LaZrRh in #129
functional: DFT-r2SCAN
reflection dip wavelength λ_dip: 560 nm
reflectance at the local minimum of the reflection spectrum: 47 %

MnCoNiZn in #216
functional: DFT-r2SCAN
reflection dip wavelength λ_dip: 460 nm
reflectance at the local minimum of the reflection spectrum: 42 %

BaAsN in C2/m
functional: r²SCAN+rVV10
reflection dip wavelength λ_dip: 590 nm
reflectance at the local minimum of the reflection spectrum: 16 %

ordered In4.5Ga0.5Bi in #123
functional: DFT-r2SCAN
reflection dip wavelength λ_dip: 580 nm
reflectance at the local minimum of the reflection spectrum: 81 %

YMg2Ga3 in #164
functional: DFT-r2SCAN
reflection dip wavelength λ_dip: 520 nm
reflectance at the local minimum of the reflection spectrum: 64 %

NaPtIn5 in #123
functional: DFT-r2SCAN
reflection dip wavelength λ_dip: 410 nm
reflectance at the local minimum of the reflection spectrum: 66 %

Ca3AgAl3Ge2 in #189
functional: DFT-r2SCAN
reflection dip wavelength λ_dip: 700 nm
reflectance at the local minimum of the reflection spectrum: 49 %

Ti3Ge in Pm-3m
functional: DFT-r2SCAN
reflection dip wavelength λ_dip: 670 nm
reflectance at the local minimum of the reflection spectrum: 46 %

HfNbTe4 in #164
functional: r²SCAN+rVV10
reflection dip wavelength λ_dip: 480 nm
reflectance at the local minimum of the reflection spectrum: 28 %

Ti3MoC3 in #63
functional: DFT-r2SCAN
reflection dip wavelength λ_dip: 420 nm
reflectance at the local minimum of the reflection spectrum: 45 %

Co2GaGe in #123
functional: DFT-r2SCAN
reflection dip wavelength λ_dip: 720 nm
reflectance at the local minimum of the reflection spectrum: 42 %

HfNiRhZn in F-43m
functional: DFT-r2SCAN
reflection dip wavelength λ_dip: 610 nm
reflectance at the local minimum of the reflection spectrum: 35 %

Ca2Au3Ga4Sn in P-4m2
functional: DFT-r2SCAN
reflection dip wavelength λ_dip: 700 nm
reflectance at the local minimum of the reflection spectrum: 53 %

Cu3Si2 in #166
functional: DFT-r2SCAN
reflection dip wavelength λ_dip: 630 nm
reflectance at the local minimum of the reflection spectrum: 67 %

Y2InP in #166
functional: r²SCAN+rVV10
reflection dip wavelength λ_dip: 650 nm
reflectance at the local minimum of the reflection spectrum: 40 %

Cr5Ir in #65
functional: DFT-r2SCAN
reflection dip wavelength λ_dip: 490 nm
reflectance at the local minimum of the reflection spectrum: 50 %

MgPdAgGa in #216
functional: DFT-r2SCAN
reflection dip wavelength λ_dip: 510 nm
reflectance at the local minimum of the reflection spectrum: 9 %

ScCu2In in #194
functional: DFT-r2SCAN
reflection dip wavelength λ_dip: 720 nm
reflectance at the local minimum of the reflection spectrum: 38 %

In4GaSn in #123
functional: DFT-r2SCAN
reflection dip wavelength λ_dip: 610 nm
reflectance at the local minimum of the reflection spectrum: 84 %

Mg3WN3 in Cmcm
functional: DFT-r2SCAN
reflection dip wavelength λ_dip: 670 nm
reflectance at the local minimum of the reflection spectrum: 28 %

TiIrSi in #189
functional: DFT-r2SCAN
reflection dip wavelength λ_dip: 450 nm
reflectance at the local minimum of the reflection spectrum: 45 %

BiCu3Ni4O12 in #204
functional: r²SCAN+U
reflection dip wavelength λ_dip: 510 nm
reflectance at the local minimum of the reflection spectrum: 26 %

TiTaMoRu in #216
functional: DFT-r2SCAN
reflection dip wavelength λ_dip: 470 nm
reflectance at the local minimum of the reflection spectrum: 55 %

YAu2Zn3 in #191
functional: DFT-r2SCAN
reflection dip wavelength λ_dip: 500 nm
reflectance at the local minimum of the reflection spectrum: 42 %

CaAgSn2 in #63
functional: DFT-r2SCAN
reflection dip wavelength λ_dip: 550 nm
reflectance at the local minimum of the reflection spectrum: 47 %

Ta3WIr4 in #47
functional: DFT-r2SCAN
reflection dip wavelength λ_dip: 720 nm
reflectance at the local minimum of the reflection spectrum: 43 %

Sr3In8 in #71
functional: DFT-r2SCAN
reflection dip wavelength λ_dip: 550 nm
reflectance at the local minimum of the reflection spectrum: 55 %

SrLa2Te3 in #71
functional: r²SCAN+rVV10
reflection dip wavelength λ_dip: 540 nm
reflectance at the local minimum of the reflection spectrum: 9 %

TaMnRuIr in #216
functional: DFT-r2SCAN
reflection dip wavelength λ_dip: 690 nm
reflectance at the local minimum of the reflection spectrum: 47 %

VMo3Ga2C2 in #156
functional: DFT-r2SCAN
reflection dip wavelength λ_dip: 600 nm
reflectance at the local minimum of the reflection spectrum: 44 %

ScZrRuZn in #216
functional: DFT-r2SCAN
reflection dip wavelength λ_dip: 420 nm
reflectance at the local minimum of the reflection spectrum: 37 %

SrAuGa3 in I4mm
functional: DFT-r2SCAN
reflection dip wavelength λ_dip: 410 nm
reflectance at the local minimum of the reflection spectrum: 50 %